DFT results

With GGA-PBEsol, we obtain for Zn substituting for In in InGa3P4 [Amm2] (1 in 4) a substitution energy of 0.3 eV.

Calculations on the neutral point defect V_F in AgTeF6 [#225] (calculated in a cell of 32 atoms) with HISS yield a density of states within about 0.4 eV of the Fermi level of 0.134 states/eV per atom.

Calculations on the (100) face of Sc5Co intermetallic [#12] (t_film = 20.3 Å) with HSEsol yield a computed band gap of 0.0 eV.

Calculations on a (11-20) film of IrCo2Ni (about 8 Å thick, with Rh for the outermost Co) with r²SCAN (remark: doubtful: this method may have relaxed the cell to another structure than the given one) yield a density of states within about 0.2 eV of the Fermi level of 0.861 states/eV per atom, a spin polarisation near the Fermi level of -49.67 % and a largest spin moment on one atom of 2.122 μB.

Calculations on the neutral point defect V_Ga in yttrium gallium nitride (Y3GaN) [#221] (supercell size: 40 atoms, reference: pure elements) with HSE06 (remark: doubtful: it includes the strain energy of another functional's geometry) yield a defect formation energy of 4.6 eV.

With SG4, we obtain for the point defect Nb_Ta (next to 12 Co, 1 Ta and 3 W) in Ta3WCo8 intermetallic [#156] (substituted fraction x = 1/9) (remark: doubtful: it includes the strain energy of another functional's geometry) a substitution energy of 0.2 eV.

Calculations on the (100) face of BaMn2PAs [#107] (t_film = 3.8 Å) with r²SCAN yield a work function of 3.8 eV.

Calculations on Ca5In2 [C2/c] with LDA yield a density of states within about 0.4 eV of the Fermi level of 0.718 states/eV per atom.

With vdW-DF3-opt2, we obtain for scandium silver tin silicide (Sc10Ag8SnSi) [#139] a density of states within about 0.4 eV of the Fermi level of 1.022 states/eV per atom.

With optPBE-vdW, we obtain for Pd7Au2 intermetallic [#12] a volume of 16 Å³/atom.

Calculations on SrNiGa3 intermetallic [#107] with LDA yield a computed band gap of 0.0 eV.

With GGA-PBEsol, we obtain for the point defect Cd_Al in Nb5Al intermetallic [#12] (substituted fraction x = 1/4) a substitution energy of 1.1 eV.